Calculated properties

Q: What does PET-OMat-S (machine-learned potential) give for Sb substituting for Bi in Au4PbBi (I-4m2) (under -0.8% of biaxial strain in the (001) plane, 1 in 4)?
A: The energy of substitution is 0.26 eV.

Q: What does LDA give for B substituting for Si (site 2 of 2) in GeSi3O8 (Cmmm) (1 in 6) (remark: doubtful: it includes the strain energy of another functional's geometry)?
A: The energy of substitution is 5.07 eV.

Task: estimate the TPSS result for the Ge_{N} defect (next to 3 Sc and 3 Y) in trigonal YSc2N3 (P-3m1) (sublattice concentration 1/12) (remark: doubtful: it includes the strain energy of another functional's geometry).
Answer: energy of substitution 6.25 eV

Task: estimate the MACE-MPA-0 (machine-learned potential) result for the Fe_{Ga} defect (next to 4 P) in trigonal Ga3P2As (P3m1) (sublattice concentration 1/12).
Answer: energy of substitution 1.50 eV